Sn₂CaTe₃ [Immm], (001) slab, d_slab = 13.4 Å | HSE | electron affinity χ: 4.38 eV